Computed values

Formula  Symmetry  System  Theory  Volume per atom [Å³ per atom]
Fe₂PCl  P4mm  -1% uniaxial strain along [110]  rev-vdW-DF2  17